Computed values

Within r2SCAN+rVV10, glassy Ge44Te28Se28 (at.%) (remark: a learned potential made the glass; this method failed its lab check; its conductivities tend to be low) is found to have a diffuson thermal conductivity (Allen-Feldman) at 300 K of 0.172 W/(m·K) and a thermal diffusivity coefficient at 300 K of 0.126 mm²/s. glassy (Al2O3)0.449(SiO2)0.406(ZrO2)0.145 was studied in r2SCAN+rVV10 (remark: a learned potential made the glass; this method failed its lab check; its conductivities tend to be low), where its diffuson thermal conductivity (Allen-Feldman) at 300 K equals 1.12 W/(m·K) and its thermal diffusivity coefficient at 300 K equals 0.500 mm²/s. glassy (SnO2)0.574(SiO2)0.205(MgO)0.195(Ga2O3)0.026 was studied in r2SCAN+rVV10 (remark: a learned potential made the glass; this method failed its lab check; its conductivities tend to be low), where its diffuson thermal conductivity (Allen-Feldman) at 300 K equals 0.771 W/(m·K) and its thermal diffusivity coefficient at 300 K equals 0.324 mm²/s. amorphous Ge17S50Te33 was studied in r2SCAN+rVV10 (remark: a learned potential made the glass; this method failed its lab check; its conductivities tend to be low), where its diffuson thermal conductivity (Allen-Feldman) at 300 K equals 0.142 W/(m·K) and its thermal diffusivity coefficient at 300 K equals 0.114 mm²/s. Within r2SCAN+rVV10, amorphous Ti53Al47 oxide (remark: a learned potential made the glass; this method failed its lab check; its conductivities tend to be low) is found to have a diffuson thermal conductivity (Allen-Feldman) at 300 K of 1.32 W/(m·K) and a thermal diffusivity coefficient at 300 K of 0.504 mm²/s. Within r2SCAN+rVV10, amorphous Ge25Sb20Si7Te48 (remark: a learned potential made the glass; this method failed its lab check; its conductivities tend to be low) is found to have a diffuson thermal conductivity (Allen-Feldman) at 300 K of 0.142 W/(m·K) and a thermal diffusivity coefficient at 300 K of 0.116 mm²/s. glassy (SiO2)0.526(CaO)0.421(P2O5)0.053 was studied in r2SCAN+rVV10 (remark: a learned potential made the glass; this method failed its lab check; its conductivities tend to be low), where its diffuson thermal conductivity (Allen-Feldman) at 300 K equals 0.779 W/(m·K) and its thermal diffusivity coefficient at 300 K equals 0.389 mm²/s. amorphous As39Se42S19 was studied in r2SCAN+rVV10 (remark: a learned potential made the glass; this method failed its lab check; its conductivities tend to be low), where its diffuson thermal conductivity (Allen-Feldman) at 300 K equals 0.147 W/(m·K) and its thermal diffusivity coefficient at 300 K equals 0.107 mm²/s. amorphous Ge40Si23S37 was studied in r2SCAN+rVV10 (remark: a learned potential made the glass; this method failed its lab check; its conductivities tend to be low), where its diffuson thermal conductivity (Allen-Feldman) at 300 K equals 0.281 W/(m·K) and its thermal diffusivity coefficient at 300 K equals 0.185 mm²/s. glassy (TiO2)0.675(Bi2O3)0.325 was studied in r2SCAN+rVV10 (remark: a learned potential made the glass; this method failed its lab check; its conductivities tend to be low), where its diffuson thermal conductivity (Allen-Feldman) at 300 K equals 0.730 W/(m·K) and its thermal diffusivity coefficient at 300 K equals 0.315 mm²/s. glassy Al0.74Si0.18Ba0.08O0.87N0.45 was studied in r2SCAN+rVV10 (remark: a learned potential made the glass; this method failed its lab check; its conductivities tend to be low), where its diffuson thermal conductivity (Allen-Feldman) at 300 K equals 1.13 W/(m·K) and its thermal diffusivity coefficient at 300 K equals 0.523 mm²/s. amorphous ZrSiO4 was studied in r2SCAN+rVV10 (remark: a learned potential made the glass; this method failed its lab check; its conductivities tend to be low), where its diffuson thermal conductivity (Allen-Feldman) at 300 K equals 0.770 W/(m·K) and its thermal diffusivity coefficient at 300 K equals 0.369 mm²/s.